Computed values

With r2SCAN+rVV10 with HSE06 band edges, we obtain for Tm on Sb's site in CsSbPo2 (P21/c) (in the growth that favours it most) a midgap formation energy of 0.81 eV.

Calculations on a dilute O solute on C's site in V3GeC (Cmcm) with r²SCAN (remark: with a chemical potential of -1.16 eV for the replaced atom) yield a heat of solution ΔH_sol from the pure element of -3.33 eV.

With HSE06, we obtain for the S_Cd defect in Cd4Te3S (Pmn21, no. 31) (site 2a at 0 0.83 0.46) a (+1/0) charge transition level above the VBM of 0.30 eV, a (+1/0) charge transition level below the CBM of 1.34 eV, a (0/−2) charge transition level above the VBM of 1.21 eV and a (0/−2) charge transition level below the CBM of 0.43 eV.

With r2SCAN with HSE06 band edges, we obtain for the Vac_O defect in perovskite LaInO3 (site 4c at 0.46 0.25 0.61, in the growth that favours it most) (remark: further charges may be stable) a formation energy (charge +2, Fermi level at VBM) of -3.64 eV, a formation energy (charge +1, Fermi level at VBM) of -0.97 eV and a formation energy (charge 0, Fermi level at VBM) of 1.82 eV.

Calculations on CdTeAt (C2/m) with r2SCAN+rVV10 yield an E_f of -0.4 eV atom⁻¹.

Calculations on the La_Ca defect in SrCa3Hf4O12 (strontium calcium hafnium oxide) (Pm, no. 6) (site 1a at 0.48 0 0.51) with r2SCAN with HSE06 band edges (remark: further charges may be stable) yield an unpaired electron count at charge +1 of 0.00 and an unpaired electron count at charge 0 of 1.

With r²SCAN, we obtain for a random solid solution of AlScN (Al content 93.3%) (P63mc, no. 186) an E_f of -1.6 eV atom⁻¹.

With r²SCAN, we obtain for the (10-10) surface of Ba3YIr2O9 (P63/mmc) (ending in half a plane of Ba2Y2 over O) a surface energy of 1.3 J m⁻².

Calculations on Zn migration by the vacancy mechanism in ilmenite-type ZnSiO3 (R-3) (charge: 2, path: the easiest) with r2SCAN on a learned potential's paths yield a diffusion barrier of 0.40 eV.

With r²SCAN, we obtain for the (100) facet of Ca4Ir8As7 (calcium iridium arsenide) (P21/m, no. 11) (a half layer of Ca termination above As) a vacuum work function of 3.7 eV.

With r2SCAN+rVV10, we obtain for NaAgCl4 (sodium silver chloride) (P21/c, no. 14) a shortest Ag–Cl bond length of 2.32 Å and a shortest Na–Cl bond length of 2.76 Å.

With r²SCAN, we obtain for the (101) facet of BaMn2As2 (barium manganese arsenide) (I4/mmm, no. 139) (a half layer of Ba termination above Mn, from the bulk band edges) a conduction band minimum below the vacuum level of 1.9 eV.

Calculations on a random alloy of V3Si0.25Ir0.75 (Pm-3n) with r²SCAN yield an average V–Si bond length of 2.63 Å and an average V–Ir bond length of 2.65 Å.

With r2SCAN with HSE06 band edges, we obtain for Sr vacancy in SrY2O4 (Cmcm) (remark: further charges may be stable) a zero-phonon line for electron capture in charge state -1 of 3.18 eV, a Franck–Condon shift for electron capture at charge -1 of 1.19 eV, a mean energy of the phonons coupled to electron capture by a center of charge -1 of 44 meV, a lower bound on the electron–phonon coupling strength (Huang–Rhys S) for electron capture at defect charge -1 of 27.2, a classical barrier for nonradiative electron capture in the -1 charge state of 0.84 eV and a vertical emission energy for radiative electron capture by the -1 state of 1.99 eV.

Calculations on the (100) surface of Sr4SnSe5 (I4) (ending in half a plane of SnSe over SrSe, from the bulk band edges) with HSE06 yield a conduction band minimum below the vacuum level of 2.1 eV.

With r2SCAN+rVV10 with HSE06 band edges, we obtain for the P_S defect in HfS3 (hafnium sulfide) (P21/m, no. 11) (site 2e at 0.03 0.25 0.83) a 0–0 transition energy for hole capture starting from charge state -1 of 1.25 eV, a Franck–Condon relaxation energy on hole trapping by the -1 charge state of 0.28 eV, a ⟨ħω⟩ (h⁺ capture, initial q = -1) of 29 meV, a S (Huang–Rhys, lower bound) for h⁺ capture at q = -1 of 9.4, a classical NMP hole-capture barrier (initial charge state -1) of 0.87 eV and a peak photon energy emitted if hole capture by the -1 charge state is radiative of 0.98 eV.